DFT results

r²SCAN on r²SCAN+rVV10 geometries run on Rh(111) (clean surface), surface Rh atom (bonded to 9 Rh, and to In of the adsorbate; 0.1 Å below the adsorbate-free surface's top heavy atom; one of 3 alike) beside intact adsorbed InCl3, adsorbate coverage of 1.01 per nm² (remark: at best metastable, as a reacted form is lower) finished: Bader atomic charge q(Rh) in the electronic ground state = -0.10 e, final-state Bader charge of Rh, including the core-hole charge = -0.20 e
r²SCAN run on excess Rh atom in non-crystalline Ga2O3, q = +2, average of the lowest-energy sites of the cells (remark: a learned potential made the glass) finished: QB(Rh) = 0.96 e, total magnetic moment = 1 μ_B
r²SCAN run on an extra Rh atom in amorphous GeO2, charge +3, mean over cells' lowest sites (remark: a learned potential made the glass) finished: QB(Rh) = 1.42 e, total magnetic moment = 1 μ_B
r²SCAN run on excess Rh atom in non-crystalline Ta2O5, q = +2, mean over supercells (remark: a learned potential made the glass) finished: Bader charge of Rh at the migration saddle point = 1.02 e, transition-state total magnetic moment for migration = 1 μ_B, shortest interatomic distance to Rh at the migration transition state = 2.00 Å, saddle-point strain energy of the amorphous network during migration = 2.38 eV
r²SCAN run on Cu (Fm-3m), Rh migration by the vacancy mechanism, on Cu's site, paired with a vacancy of Cu finished: QTAIM charge of Rh in the ground-state configuration = -0.42 e, Rh magnetic moment in the lowest-energy configuration = 0 μ_B, ground-state relaxation volume = -0.5 Å3, shortest Rh-Cu distance in the lowest-energy state = 2.55 Å